Ca2Zr2PbGeO10 (P1) by DFT (LDA) (remark: doubtful) -> hole mass (harmonic mean over directions) 3.972 m_e